DFT results

## trigonal GeSe4Sn (P-3m1)
r2SCAN+rVV10 results
DOS near EF (about ±0.4 eV): 0.249 states/eV per atom

## rhombohedral C5Ta2Ti2V (R-3m), Pb atom occupying a Ta lattice site, doped with 16.7% lead
r²SCAN results
DOS near EF (about ±0.4 eV): 0.334 states/eV per atom

## hexagonal Au10BaSr (P6/mmm)
r²SCAN results
DOS near EF (about ±0.4 eV): 0.354 states/eV per atom

## hexagonal close-packed Li
r²SCAN results
DOS near EF (about ±0.4 eV): 0.443 states/eV per atom

## trigonal As2Pt (P-3m1), neutral vacancy on the Pt sublattice, periodic cell with 27 atoms
LDA results
DOS near EF (about ±0.4 eV): 0.381 states/eV per atom

## tetragonal NiSi2Ti (P4/mmm)
PBE results
DOS near EF (about ±0.4 eV): 0.498 states/eV per atom

## trigonal CSi2 (P3m1), neutral vacancy on the C sublattice (site 1 of 2), periodic cell with 24 atoms
PBEsol results
remark: doubtful: the cells may differ in a second way, such as a distortion that only some of them made, so their differences needn't come from the stated change
DOS near EF (about ±0.4 eV): 0.138 states/eV per atom

## alpha-Ta
PW91 results
DOS near EF (about ±0.4 eV): 1.317 states/eV per atom

## tetragonal FeNi6Pt (P4/mmm)
PBE results
DOS near EF (about ±0.4 eV): 1.217 states/eV per atom
spin polarisation near the Fermi level: -52.85 %
highest spin magnetic moment among all atomic sites: 2.875 Bohr magnetons

## trigonal C3Hf2N3NbZr3 (P31m)
PBEsol results
DOS near EF (about ±0.4 eV): 0.314 states/eV per atom

## WVS2Te2 (P3m1), Br substituting for Te (next to 3 W), 25% Br
LDA results
DOS near EF (about ±0.4 eV): 0.611 states/eV per atom
spin polarisation near the Fermi level: -10.75 %
net spin magnetisation per cell: 1.212 Bohr magnetons
highest spin magnetic moment among all atomic sites: 0.522 Bohr magnetons

## tetragonal CrSi2 (I4/mmm), neutral vacancy on the Cr sublattice, periodic cell with 27 atoms
PBE results
DOS near EF (about ±0.4 eV): 0.177 states/eV per atom

## orthorhombic Os3Ru (Imm2)
PW91 results
DOS near EF (about ±0.4 eV): 0.678 states/eV per atom

## trigonal C5Si4Ta (P3m1)
GFN1-xTB (tight binding) results
DOS near EF (about ±0.4 eV): 0.230 states/eV per atom

## monoclinic Ag2As2S3SeTe2 (Cm)
LDA results
DOS near EF (about ±0.4 eV): 0.277 states/eV per atom

## face-centered cubic Ru
LDA results
DOS near EF (about ±0.4 eV): 1.026 states/eV per atom